Computed values

A neutral tellurium antisite on the antimony site (Te(Sb)) in GeBi2Sb2Te7 [P-3m1] (36-atom cell, from the pure elements) was studied in LDA (remark: doubtful), where its formation energy equals 0.87 eV.
Within MACE-MPA-0 (machine-learned potential), a neutral oxygen vacancy defect (Vac(O)) (site 2 of 3) in B-Ta2O5 [C2/c] (28-atom cell, Ta-rich) is found to have a formation energy of 0.87 eV.
A neutral Zn-on-Mg antisite (site 2 of 2) in Mg4ZnO5 [C2/m] (30-atom cell, from the pure elements) was studied in PBEsol, where its formation energy equals 2.86 eV.
Within LDA, a neutral ruthenium vacancy defect (Vac(Ru)) in orthorhombic RuB2 (24-atom cell, Ru-rich) (remark: doubtful: it includes the strain energy of another functional's geometry) is found to have a formation energy of 4.59 eV.
A neutral Be vacancy (site 3 of 3) in Cd3Be3S5Se [P3m1] (36-atom cell, from the pure elements) was studied in r²SCAN, where its formation energy equals 4.16 eV.
A neutral titanium vacancy defect (Vac(Ti)) (site 1 of 2) in TaWTiC3 [Pm] (24-atom cell, from the pure elements) was studied in PBEsol (remark: doubtful: it includes the strain energy of another functional's geometry), where its formation energy equals 5.47 eV.
A neutral Sn vacancy (next to 3 S and 3 Se) in Sn3SSeTe [P3m1] (24-atom cell, from the pure elements) was studied in r²SCAN, where its formation energy equals 0.44 eV.
A neutral Zn-on-Cd antisite in CdZn3O4 [P3m1] (32-atom cell, from the pure elements) was studied in LDA (remark: doubtful: it includes the strain energy of another functional's geometry), where its formation energy equals -0.84 eV.